Simulation summary

At the r2SCAN molecular dynamics level, the recoil ejection of Ta from the surface of bare cubic TaN(100) (kick along the outward normal to the Ta atom, which has 5 Ta-N bonds to the surface and lies 0.35 Å below the highest atom, 0.77 nm² cell at 0 K, one trajectory after a recoil of 9.477 eV) shows a m(Ta) within the atomic spheres at t = 204.48 fs of 2.16 μB and a m(Ta) within the atomic spheres at t = 269.04 fs of 2.14 μB.